r2SCAN predicts that Ba2 O24 Ti11 in P1 has a switching barrier upper bound of 56.6 meV/atom, a polar well depth upper bound of 56.6 meV/atom, an ideal switching field upper bound of 138 MV/cm and a non-polar reference's energy above the crystal of 56.6 meV/atom.